Calculated properties

Calculations on the gas-phase reaction GaH2(NHtBu) → GaH2(NH2) + Me2C=CH2 with PBE0-D3(BJ) (remark: not checked against measurements) yield a reaction enthalpy at 298 K of 67.1 kJ/mol and a reaction entropy at 298 K and 1 bar of 174 J/(mol K).
With ωB97M(2)//PBE0-D3(BJ), we obtain for the gas-phase reaction Hf(tBu)(NMe2)3 → HfH(NMe2)3 + Me2C=CH2 (remark: not checked against measurements) a reaction enthalpy at 298 K of 91.0 kJ/mol.
With rev-vdW-DF2//PBE0-D3(BJ), we obtain for the gas-phase reaction CH3C(CH2)OH → CH3C(CH2)O + H a reaction enthalpy at 298 K of 348.2 kJ/mol.
With r²SCAN-D4//ωB97X-D3(BJ), we obtain for the gas-phase ligand exchange ReF6 + Si2H6 → ReHF5 + SiH3SiH2F (remark: not checked against measurements; strong spin-orbit coupling is left out) a reaction enthalpy at 298 K of -11.8 kJ/mol.
With PW6B95-D3(BJ)//ωB97X-D3(BJ), we obtain for the gas-phase formation of Rh(SiH3)Cl2 and SiH3Cl from RhCl3 and Si2H6 by silylation (remark: not checked against measurements; a ground state's spin is unsure) a reaction enthalpy at 298 K of -178.0 kJ/mol.
Calculations on the gas-phase reaction InEt3 + HF → InEt2F + C2H6 with PBE0-D3(BJ) (remark: not checked against measurements) yield a reaction enthalpy at 298 K of -121.4 kJ/mol and a reaction entropy at 298 K and 1 bar of 7 J/(mol K).
With PBE0-D3(BJ), we obtain for the gas-phase reaction Al(N(CH3)2)2(hfac) → Al(N(CH3)2)2 + hfac (hfac: hexafluoroacetylacetonate) (remark: not checked against measurements) a reaction enthalpy at 298 K of 554.8 kJ/mol and a reaction entropy at 298 K and 1 bar of 224 J/(mol K).
Calculations on the gas-phase reaction WF4 + NH3 → WF3(NH2) + HF with ωB97M-V//PBE0-D3(BJ) (remark: not checked against measurements) yield a reaction enthalpy at 298 K of 44.1 kJ/mol, a Gibbs energy of reaction at 298 K and 1 bar of 44 kJ/mol, a Gibbs energy of reaction at 500 K and 1 bar of 44 kJ/mol and a Gibbs energy of reaction at 700 K and 1 bar of 44 kJ/mol.
With ωB97M-V//ωB97X-D3(BJ), we obtain for the gas-phase oxidative-addition pathway from MoCl4 + CH3OH to MoH(CH3O)Cl4 (remark: this method missed its lab check on transition metals' reaction enthalpies) a reaction enthalpy at 298 K of 126.7 kJ/mol, a Gibbs energy of reaction at 100 °C and 1 bar of 189.4 kJ/mol, a Gibbs energy of reaction at 200 °C and 1 bar of 206.1 kJ/mol, a Gibbs energy of reaction at 300 °C and 1 bar of 222.6 kJ/mol and a Gibbs energy of reaction at 400 °C and 1 bar of 238.9 kJ/mol.
With ωB97M-V//ωB97X-D3(BJ), we obtain for the gas-phase ligand-exchange reaction SiH2I2 + Al(CH3)3 → SiH2ICH3 + Al(CH3)2I (remark: not checked against measurements) a reaction enthalpy at 298 K of -90.8 kJ/mol, a Gibbs energy of reaction at 100 °C and 1 bar of -93.8 kJ/mol, a Gibbs energy of reaction at 200 °C and 1 bar of -95.0 kJ/mol, a Gibbs energy of reaction at 300 °C and 1 bar of -96.2 kJ/mol and a Gibbs energy of reaction at 400 °C and 1 bar of -97.5 kJ/mol.
Calculations on the protolytic elimination of CH3CHCH2 from Rh(CH2CHCH2)3 + H2O2 to form Rh(CH2CHCH2)2(OOH) in the gas phase with PBE0-D3(BJ)//ωB97X-D3(BJ) (remark: the same calculation in ωB97M-V missed its lab check on transition metals' reaction enthalpies) yield a reaction enthalpy at 298 K of 37.7 kJ/mol.
Calculations on the gas-phase reaction PH2(OSiMe3) → PH + SiMe3(OH) with CCSD(T)//PBE0-D3(BJ) (remark: not checked against measurements) yield a reaction enthalpy at 298 K of 209.2 kJ/mol.
Calculations on the vapor-phase abstraction reaction of NbCl5 with hydrogen atoms producing NbCl4 and HCl with r²SCAN-D4//ωB97X-D3(BJ) (remark: the same calculation in ωB97M-V missed its lab check on transition metals' reaction enthalpies) yield a reaction enthalpy at 298 K of -120.2 kJ/mol.
With ωB97M-V//ωB97X-D3(BJ), we obtain for the gas-phase oxidative-addition pathway from Ru(CH2CHCHCH2)(CO)2 + NH3 to RuH(CH2CHCHCH2)(NH2)(CO)2 (remark: this method missed its lab check on transition metals' reaction enthalpies; a species has a lower, rearranged form) a reaction enthalpy at 298 K of 31.9 kJ/mol, a Gibbs energy of reaction at 100 °C and 1 bar of 88.4 kJ/mol, a Gibbs energy of reaction at 200 °C and 1 bar of 103.3 kJ/mol, a Gibbs energy of reaction at 300 °C and 1 bar of 117.9 kJ/mol and a Gibbs energy of reaction at 400 °C and 1 bar of 132.3 kJ/mol.
Calculations on the gas-phase reaction NbOCl3 → NbOCl2 + Cl with r²SCAN-D4//PBE0-D3(BJ) (remark: not checked against measurements) yield a reaction enthalpy at 298 K of 450.0 kJ/mol.
Calculations on the gas-phase reaction SeHEt → Se + C2H6 with ωB97M-V//PBE0-D3(BJ) (remark: not checked against measurements) yield a reaction enthalpy at 298 K of 147.2 kJ/mol, a Gibbs energy of reaction at 298 K and 1 bar of 117 kJ/mol, a Gibbs energy of reaction at 500 K and 1 bar of 97 kJ/mol and a Gibbs energy of reaction at 700 K and 1 bar of 78 kJ/mol.